Simulation summary

Crystal & Symmetry & Case & Theory & Volume [Å³/atom] \\
\hline
Rb2K2SeS & Pmn2_1, No. 31 & +1% biaxial strain in the (010) plane & PET-OMat-S (machine-learned potential) & 36.0 \\